Simulation summary

crystal & symmetry & case & theory & remark & result \\
\hline
NbSn2S6 & P-3m1 & at 6 GPa & rev-vdW-DF2 & - & density of states within about 0.2 eV of the Fermi energy 0.243 states/eV per atom \\
Sr2RuTiO6 & P4/mmm, No. 123 & - & DFT (PBE) & - & calculated density 5.685 g/cc; mean NN distance 2.121 Å; length of lattice vector a 3.925 Å; c-axis lattice parameter 7.965 Å; ⟨dNN⟩ (Ti site, 6-fold coordination) 1.960 Å \\
MgCu2SnSe4 & C2/m, No. 12 & - & PET-OMAD-S (machine-learned potential) & doubtful: it relaxed to a cell whose proportions differ from the given one's by over 8% & G_VRH 30.43 GPa; modulus of elasticity (Hill average) 80.28 GPa; Poisson's ratio (Voigt–Reuss–Hill average) 0.319; polycrystalline longitudinal sound velocity 4.237 km/s; shear sound speed (polycrystalline) 2.185 km/s; Debye temperature derived from elastic moduli 272.6 K \\
BeZnO2 & P3m1 & -1.5% uniaxial strain along [1-100] & DFT (PBE) & - & length of lattice vector a 2.943 Å; c-axis lattice parameter 5.024 Å; calculated density 4.639 g/cc; mean NN distance 1.724 Å; shortest bond length from Zn to its first coordination sphere 1.943 Å; maximum distance from Zn to its first-shell neighbors 1.969 Å \\